Relaxed structures from a DFT study of Cu on W's site at the 1/2⟨111⟩ edge dislocation in W (Im-3m)

They can include metastable forms and reference structures, such as a clean host or a free molecule. Learned potentials proposed many of the starting structures, and made any amorphous part.

The defect in the dipole's cell (CuW608), relaxed in PBEsol with the first 430 atoms held:
609
Lattice="39.8148 0 0 0.4843 31.2347 -2.5757 0 0 7.7272" pbc="T T T"
W 19.298 15.622 -1.289
W 0.711 15.689 -1.291
W 3.355 15.82 -1.294
W 16.659 15.759 -1.286
W 6.01 15.929 -1.294
W 14.012 15.882 -1.284
W 8.679 15.984 -1.291
W 11.351 15.967 -1.287
W 0.592 20.234 -1.29
W 19.429 20.182 -1.291
W 3.272 20.339 -1.292
W 16.762 20.297 -1.286
W 5.967 20.417 -1.292
W 11.377 20.444 -1.288
W 14.076 20.389 -1.286
W 8.672 20.455 -1.29
W 3.152 24.807 -1.289
W 16.925 24.777 -1.291
W 5.909 24.88 -1.291
W 8.663 24.918 -1.29
W 11.415 24.911 -1.289
W 14.168 24.861 -1.289
W 19.92 29.047 -1.291
W 40.011 29.091 -1.287
W 3.028 29.21 -1.289
W 17.08 29.177 -1.29
W 5.849 29.31 -1.29
W 14.257 29.289 -1.29
W 8.653 29.368 -1.291
W 11.45 29.361 -1.29
W 5.374 9.097 -0.057
W 7.901 9.272 -0.063
W 0.574 0.068 -0.001
W 17.627 0.074 -0.002
W 3.426 0.197 -0.001
W 14.772 0.211 -0.003
W 6.273 0.311 -0.003
W 11.928 0.324 0
W 9.102 0.365 -0.002
W 26.237 4.12 -0.001
W 29.012 4.095 0
W 31.789 4.123 0.001
W 23.455 4.192 0
W 34.573 4.195 0
W 20.657 4.295 0.002
W 37.372 4.295 -0.003
W 0.37 4.408 -0.006
W 17.84 4.415 0.005
W 3.21 4.536 -0.01
W 14.991 4.553 0.006
W 6.105 4.687 -0.01
W 12.079 4.715 -0.001
W 9.093 4.819 0
W 23.569 8.638 -0.002
W 26.292 8.576 -0.002
W 29.019 8.553 -0.001
W 31.748 8.574 0.001
W 34.474 8.634 0.002
W 20.855 8.729 0.001
W 37.193 8.722 -0.002
W 18.154 8.838 0.008
W 39.901 8.827 -0.008
W 2.76 8.949 -0.023
W 15.489 8.968 0.026
W 10.375 9.293 0.041
W 29.024 13.022 -0.001
W 31.713 13.048 0.002
W 23.664 13.137 -0.005
W 26.338 13.055 -0.004
W 34.39 13.124 0.003
W 37.052 13.234 0.002
W 21.007 13.252 -0.003
W 18.364 13.384 -0.001
W 39.701 13.363 0
W 2.523 13.502 -0.004
W 15.731 13.528 0.002
W 5.157 13.643 -0.005
W 7.801 13.742 -0.004
W 13.098 13.666 0.002
W 10.452 13.753 0
W 21.111 17.813 -0.002
W 18.472 17.949 0.001
W 39.592 17.923 -0.003
W 2.43 18.047 -0.005
W 5.097 18.148 -0.005
W 15.82 18.071 0.002
W 7.779 18.21 -0.003
W 10.468 18.217 0
W 13.151 18.166 0.002
W 18.644 22.481 -0.005
W 2.308 22.552 -0.002
W 5.031 22.632 -0.004
W 15.933 22.578 -0.001
W 7.758 22.681 -0.003
W 10.486 22.687 -0.001
W 13.212 22.651 0
W 18.875 26.91 -0.005
W 2.158 26.983 0
W 16.072 27.02 -0.002
W 4.952 27.076 -0.002
W 7.733 27.134 -0.003
W 10.508 27.145 -0.002
W 13.285 27.104 -0.001
W 38.972 31.217 -0.001
W 12.895 9.13 0.063
W 7.845 6.914 1.249
W 22.458 2.027 1.288
W 36.509 2.071 1.286
W 19.623 2.152 1.289
W 39.346 2.193 1.285
W 2.385 2.325 1.284
W 16.77 2.29 1.288
W 13.895 2.44 1.286
W 5.261 2.468 1.286
W 8.141 2.579 1.282
W 11.014 2.568 1.288
W 28.098 6.325 1.287
W 30.85 6.332 1.288
W 22.591 6.436 1.289
W 25.346 6.362 1.287
W 33.605 6.383 1.288
W 19.829 6.534 1.292
W 36.365 6.465 1.286
W 17.058 6.646 1.3
W 39.13 6.564 1.281
W 2.091 6.674 1.271
W 4.908 6.789 1.259
W 14.248 6.765 1.31
W 11.331 6.902 1.325
W 25.418 10.831 1.284
W 28.12 10.79 1.286
W 30.826 10.796 1.288
W 33.528 10.847 1.29
W 22.728 10.913 1.284
W 36.219 10.936 1.29
W 20.054 11.022 1.287
W 38.894 11.047 1.287
W 17.401 11.149 1.293
W 1.731 11.175 1.279
W 4.355 11.326 1.27
W 14.775 11.3 1.302
W 6.958 11.479 1.267
W 9.565 11.543 1.288
W 12.173 11.461 1.306
W 22.818 15.442 1.283
W 20.178 15.576 1.285
W 38.766 15.598 1.287
W 1.592 15.734 1.284
W 17.539 15.714 1.289
W 14.896 15.844 1.292
W 4.239 15.86 1.281
W 12.24 15.945 1.29
W 6.899 15.955 1.283
W 9.57 15.986 1.287
W 1.483 20.271 1.284
W 17.653 20.261 1.288
W 4.169 20.369 1.283
W 6.868 20.435 1.285
W 12.278 20.431 1.289
W 14.973 20.361 1.29
W 9.574 20.457 1.287
W 1.309 24.746 1.289
W 17.845 24.745 1.283
W 4.072 24.835 1.286
W 15.086 24.836 1.286
W 6.828 24.898 1.285
W 9.58 24.921 1.286
W 12.332 24.899 1.287
W 1.141 29.131 1.288
W 18.025 29.135 1.285
W 3.97 29.246 1.286
W 6.786 29.336 1.285
W 12.383 29.343 1.285
W 15.196 29.255 1.286
W 9.586 29.374 1.285
W 3.644 8.994 2.544
W 6.228 9.16 2.504
W 8.746 9.3 2.54
W 18.579 0.028 2.575
W 1.525 0.112 2.575
W 4.377 0.238 2.574
W 15.724 0.166 2.573
W 7.218 0.338 2.571
W 12.874 0.291 2.574
W 10.042 0.362 2.574
W 27.163 4.106 2.575
W 29.937 4.099 2.576
W 32.716 4.143 2.576
W 24.384 4.164 2.575
W 35.505 4.226 2.575
W 21.591 4.258 2.577
W 38.308 4.331 2.572
W 1.313 4.449 2.568
W 18.781 4.373 2.579
W 15.946 4.505 2.583
W 4.167 4.583 2.566
W 7.089 4.737 2.574
W 13.058 4.661 2.581
W 10.076 4.81 2.566
W 24.476 8.614 2.573
W 27.2 8.563 2.574
W 29.928 8.555 2.576
W 32.656 8.59 2.577
W 21.758 8.696 2.575
W 35.381 8.661 2.577
W 19.052 8.8 2.581
W 38.098 8.755 2.572
W 0.982 8.865 2.564
W 16.375 8.921 2.593
W 13.754 9.07 2.625
W 11.222 9.255 2.642
W 27.232 13.038 2.573
W 29.921 13.024 2.576
W 24.554 13.105 2.571
W 32.607 13.068 2.578
W 21.891 13.211 2.572
W 35.28 13.158 2.579
W 19.244 13.339 2.574
W 37.936 13.276 2.577
W 0.766 13.408 2.574
W 16.608 13.479 2.577
W 3.401 13.55 2.571
W 13.976 13.623 2.578
W 6.037 13.683 2.571
W 11.336 13.732 2.577
W 8.685 13.758 2.573
W 19.353 17.905 2.576
W 0.66 17.966 2.572
W 16.705 18.033 2.577
W 3.317 18.084 2.57
W 14.043 18.138 2.578
W 5.99 18.174 2.571
W 8.675 18.219 2.573
W 11.364 18.205 2.576
W 16.838 22.548 2.574
W 3.215 22.581 2.572
W 14.12 22.63 2.576
W 5.939 22.653 2.572
W 8.667 22.688 2.573
W 11.395 22.68 2.575
W 3.09 27.016 2.574
W 17.005 26.986 2.572
W 5.88 27.1 2.573
W 8.658 27.144 2.573
W 11.433 27.137 2.574
W 14.212 27.08 2.574
W 20.015 31.216 2.575
W 3.022 6.712 3.841
W 5.87 6.835 3.829
W 5.223 11.382 3.842
W 7.826 11.514 3.846
W 20.57 2.109 3.864
W 37.454 2.111 3.861
W 0.48 2.236 3.86
W 17.724 2.243 3.864
W 3.342 2.372 3.86
W 14.856 2.39 3.862
W 6.223 2.512 3.862
W 11.973 2.532 3.86
W 9.099 2.584 3.859
W 26.263 6.345 3.862
W 29.015 6.322 3.863
W 31.768 6.345 3.864
W 23.51 6.408 3.863
W 34.524 6.407 3.863
W 20.75 6.499 3.866
W 37.286 6.497 3.86
W 0.238 6.599 3.854
W 17.984 6.607 3.872
W 15.193 6.724 3.884
W 8.96 6.919 3.85
W 12.319 6.864 3.899
W 26.318 10.813 3.861
W 29.022 10.786 3.862
W 31.728 10.808 3.864
W 23.624 10.882 3.859
W 34.427 10.874 3.866
W 20.943 10.983 3.861
W 37.113 10.971 3.865
W 18.283 11.105 3.866
W 39.78 11.088 3.86
W 2.609 11.222 3.852
W 15.648 11.246 3.874
W 13.041 11.413 3.883
W 10.437 11.53 3.874
W 21.058 15.53 3.86
W 37.005 15.508 3.865
W 39.646 15.643 3.862
W 18.419 15.668 3.863
W 2.473 15.778 3.858
W 15.778 15.802 3.867
W 5.124 15.897 3.857
W 13.127 15.916 3.867
W 7.788 15.974 3.86
W 10.46 15.981 3.864
W 18.542 20.222 3.863
W 2.377 20.306 3.859
W 15.868 20.331 3.865
W 5.068 20.395 3.859
W 7.77 20.447 3.861
W 13.178 20.412 3.865
W 10.476 20.453 3.863
W 18.767 24.71 3.857
W 2.231 24.778 3.863
W 16.005 24.808 3.861
W 4.99 24.859 3.861
W 7.746 24.911 3.861
W 10.498 24.919 3.862
W 13.25 24.882 3.862
W 18.971 29.092 3.86
W 2.086 29.171 3.863
W 16.137 29.217 3.861
W 4.91 29.28 3.861
W 13.319 29.319 3.861
W 7.72 29.356 3.861
W 10.518 29.371 3.861
W 16.676 0.12 5.149
W 5.325 0.277 5.149
W 13.822 0.253 5.149
W 8.161 0.356 5.148
W 36.438 4.259 5.149
W 39.246 4.369 5.146
W 2.259 4.491 5.142
W 5.133 4.634 5.141
W 11.078 4.768 5.137
W 25.384 8.593 5.149
W 39.001 8.79 5.146
W 1.873 8.905 5.135
W 4.513 9.043 5.108
W 7.064 9.223 5.073
W 28.128 13.027 5.149
W 25.445 13.078 5.147
W 22.777 13.173 5.147
W 20.125 13.295 5.148
W 1.645 13.455 5.149
W 4.278 13.598 5.146
W 6.918 13.717 5.147
W 1.544 18.008 5.147
W 4.206 18.118 5.146
W 6.884 18.195 5.147
W 17.742 22.515 5.148
W 4.122 22.608 5.147
W 6.848 22.669 5.148
W 17.939 26.949 5.147
W 6.806 27.119 5.148
W 9.583 27.148 5.149
W 15.141 27.052 5.149
W 39.438 0.025 5.15
W 2.475 0.155 5.151
W 10.984 0.347 5.151
W 25.311 4.14 5.151
W 28.088 4.098 5.151
W 30.863 4.108 5.152
W 22.524 4.224 5.152
W 33.644 4.167 5.151
W 19.72 4.334 5.154
W 16.896 4.459 5.158
W 14.028 4.606 5.156
W 8.095 4.783 5.159
W 28.11 8.556 5.15
W 30.838 8.562 5.152
W 33.565 8.611 5.153
W 22.663 8.666 5.15
W 36.287 8.69 5.151
W 19.952 8.763 5.154
W 17.263 8.878 5.163
W 14.616 9.017 5.187
W 12.057 9.2 5.225
W 9.556 9.3 5.156
W 30.817 13.033 5.152
W 33.499 13.094 5.154
W 36.167 13.195 5.154
W 38.819 13.319 5.152
W 17.486 13.431 5.151
W 14.854 13.577 5.154
W 12.218 13.703 5.154
W 9.568 13.762 5.15
W 20.233 17.86 5.15
W 17.589 17.992 5.153
W 14.932 18.106 5.154
W 9.572 18.221 5.15
W 12.259 18.189 5.153
W 1.403 22.52 5.151
W 15.027 22.606 5.151
W 9.577 22.69 5.15
W 12.304 22.668 5.151
W 1.223 26.947 5.152
W 4.022 27.047 5.15
W 12.358 27.123 5.15
W 20.968 31.17 5.151
W 21.515 2.067 6.44
W 18.675 2.197 6.44
W 38.399 2.151 6.436
W 1.431 2.28 6.436
W 15.814 2.339 6.439
W 4.301 2.42 6.437
W 12.933 2.49 6.436
W 7.182 2.55 6.436
W 10.057 2.582 6.439
W 27.181 6.332 6.438
W 29.933 6.325 6.439
W 24.428 6.383 6.439
W 32.686 6.362 6.44
W 35.444 6.435 6.438
W 21.671 6.467 6.441
W 38.208 6.53 6.435
W 1.163 6.636 6.426
W 18.907 6.569 6.446
W 3.961 6.749 6.413
W 6.849 6.882 6.393
W 27.219 10.799 6.437
W 29.924 10.788 6.439
W 32.629 10.825 6.441
W 21.835 10.947 6.436
W 24.52 10.855 6.435
W 35.324 10.903 6.442
W 38.005 11.008 6.439
W 0.849 11.131 6.433
W 19.167 11.063 6.44
W 16.523 11.196 6.447
W 3.483 11.273 6.424
W 6.089 11.435 6.417
W 8.694 11.537 6.429
W 21.938 15.485 6.435
W 37.886 15.553 6.44
W 16.128 6.685 6.456
W 13.293 6.811 6.466
W 10.273 6.922 6.451
W 13.906 11.357 6.457
W 11.304 11.501 6.455
W 29.9 19.73 -1.262
W 27.298 19.762 -1.29
W 32.507 19.81 -1.261
W 24.69 19.887 -1.302
W 22.072 20.046 -1.296
W 35.115 19.967 -1.272
W 37.749 20.109 -1.283
W 28.269 24.307 -1.287
W 25.283 24.432 -1.317
W 34.645 24.49 -1.268
W 22.46 24.557 -1.304
W 37.439 24.605 -1.277
W 0.39 24.712 -1.285
W 19.687 24.674 -1.296
W 28.53 28.651 -1.311
W 31.411 28.68 -1.297
W 25.66 28.753 -1.295
W 34.291 28.816 -1.293
W 22.777 28.906 -1.292
W 37.163 28.963 -1.288
W 31.756 24.364 -1.234
W 26.537 22.055 -0.055
W 30.502 26.491 -0.054
W 26.383 17.547 0.001
W 29.029 17.496 0.006
W 31.675 17.534 0.008
W 34.316 17.644 0.006
W 23.743 17.666 -0.002
W 36.951 17.785 0.002
W 29.03 22.031 0.032
W 23.974 22.223 -0.03
W 34.096 22.189 0.043
W 36.73 22.333 0.015
W 21.33 22.365 -0.011
W 39.413 22.45 0.004
W 27.496 26.477 0.009
W 24.555 26.64 -0.01
W 33.47 26.604 0.004
W 21.697 26.785 -0.008
W 36.34 26.75 0.005
W 39.167 26.874 0.002
W 27.611 30.891 -0.008
W 30.431 30.876 -0.003
W 24.773 30.989 -0.004
W 33.266 30.959 -0.004
W 21.919 31.124 0
W 36.118 31.085 -0.004
W 31.541 22.028 0.089
Cu 29.998 24.288 1.156
W 25.279 1.922 1.285
W 28.079 1.867 1.285
W 30.874 1.883 1.285
W 33.683 1.96 1.287
W 25.471 15.33 1.285
W 28.137 15.267 1.287
W 30.806 15.275 1.293
W 33.47 15.348 1.294
W 36.122 15.464 1.291
W 28.167 19.743 1.283
W 25.556 19.83 1.273
W 30.768 19.758 1.318
W 33.375 19.858 1.312
W 22.948 19.995 1.279
W 35.991 20.015 1.3
W 20.312 20.138 1.284
W 38.633 20.152 1.29
W 26.242 24.373 1.254
W 32.782 24.388 1.322
W 23.4 24.518 1.268
W 35.587 24.529 1.307
W 20.609 24.636 1.278
W 38.362 24.642 1.295
W 29.49 28.638 1.277
W 26.615 28.708 1.277
W 32.374 28.724 1.284
W 23.735 28.857 1.284
W 35.253 28.868 1.286
W 20.869 29.001 1.285
W 38.115 29.006 1.288
W 27.37 21.98 2.534
W 24.839 22.17 2.538
W 31.481 26.47 2.541
W 27.264 17.519 2.577
W 29.912 17.497 2.581
W 24.623 17.623 2.575
W 32.557 17.565 2.582
W 35.195 17.69 2.581
W 21.989 17.764 2.574
W 37.831 17.831 2.576
W 29.867 22.038 2.607
W 34.967 22.24 2.607
W 22.219 22.321 2.56
W 19.543 22.443 2.57
W 37.622 22.375 2.586
W 0.501 22.486 2.578
W 28.503 26.392 2.557
W 25.525 26.582 2.564
W 22.644 26.739 2.567
W 34.433 26.656 2.58
W 37.286 26.793 2.581
W 19.812 26.871 2.57
W 40.103 26.911 2.577
W 25.724 30.948 2.573
W 28.554 30.867 2.567
W 31.375 30.896 2.571
W 34.217 30.999 2.573
W 22.871 31.078 2.575
W 37.069 31.129 2.573
W 32.388 22.08 2.656
W 27.22 24.334 3.83
W 24.332 24.476 3.846
W 21.533 24.598 3.849
W 27.585 28.647 3.842
W 26.213 1.898 3.861
W 29.009 1.866 3.861
W 31.808 1.903 3.862
W 23.401 1.989 3.863
W 34.622 1.994 3.862
W 26.359 15.304 3.861
W 29.027 15.263 3.865
W 31.696 15.292 3.869
W 23.702 15.401 3.859
W 34.356 15.384 3.87
W 29.035 19.718 3.869
W 26.428 19.788 3.852
W 31.632 19.78 3.885
W 23.822 19.944 3.853
W 34.244 19.913 3.885
W 21.194 20.093 3.858
W 36.869 20.063 3.872
W 39.519 20.193 3.863
W 30.777 24.294 3.906
W 33.703 24.447 3.896
W 36.513 24.566 3.879
W 39.284 24.678 3.869
W 30.456 28.645 3.855
W 24.698 28.802 3.859
W 33.326 28.762 3.854
W 36.209 28.916 3.862
W 21.823 28.955 3.86
W 39.063 29.049 3.865
W 22.867 17.716 5.149
W 28.218 21.963 5.12
W 25.695 22.112 5.108
W 23.101 22.274 5.13
W 20.439 22.404 5.142
W 29.49 26.393 5.131
W 26.503 26.519 5.146
W 32.488 26.538 5.143
W 23.596 26.692 5.142
W 20.753 26.829 5.144
W 26.667 30.915 5.143
W 29.492 30.863 5.143
W 32.321 30.925 5.147
W 23.823 31.033 5.15
W 35.166 31.041 5.147
W 38.021 31.173 5.149
W 28.146 17.503 5.154
W 30.794 17.511 5.16
W 25.502 17.583 5.153
W 33.436 17.604 5.157
W 36.073 17.738 5.156
W 38.711 17.877 5.15
W 30.705 21.971 5.235
W 33.231 22.142 5.212
W 35.843 22.29 5.174
W 38.514 22.413 5.158
W 35.389 26.705 5.157
W 38.227 26.834 5.155
W 27.147 1.879 6.436
W 29.941 1.87 6.436
W 32.744 1.929 6.438
W 24.34 1.954 6.437
W 35.565 2.031 6.438
W 27.247 15.28 6.438
W 29.916 15.266 6.442
W 32.583 15.318 6.446
W 24.586 15.364 6.435
W 35.239 15.423 6.444
